Computed values

## Cd3IrO6 in Ia-3
HSE results
cell volume per atom: 13.2 Å³/atom

## CuWF8 in P-1
r2SCAN+rVV10 results
cell volume per atom: 12.9 Å³/atom

## Zr3Co4Si4 in I4/mmm
r²SCAN results
cell volume per atom: 14.2 Å³/atom

## Hf2V2Zn3 in P6/mmm
r²SCAN results
cell volume per atom: 15.9 Å³/atom